{"formula": "HfTiS4", "sg": "Imma", "xc": "MACE-MPA-0 (machine-learned potential)", "remark": "doubtful: the cell and its end members may not have kept one structure", "formation energy referenced to the Fd-3m phases of TiS₂ and HfS₂ [meV per atom]": 4.934}